DFT results

[PBEsol0] magnesium mercury selenide (MgHgSe₂) (space group I4̄2d, tetragonal): theoretical widest gap in the density of states around EF = 2.165 eV, theoretical energy gap between occupied and unoccupied states = 2.165 eV
[DFT-r2SCAN] Na3AlAs2 (space group Ibam), Se substituting for As, 1 in 16 (remark: doubtful: the moment doesn't fit the electron count, so bands are partly filled on this k-mesh): total spin magnetic moment of the cell = 0.523 μ_B, maximum site-projected spin moment = 0.034 μ_B
[DFT-PBEsol] wolframite-type MgWO4 (space group P2/c), Co substituting for Mg, 1 in 8: substitution energy = 4.82 eV
[DFT-PBEsol] rock-salt indium arsenide (space group Fm3̄m, cubic), molybdenum substituting for indium, 1 in 16 (remark: doubtful): electronic density of states near the Fermi level (within about 0.4 eV) = 0.447 states/eV per atom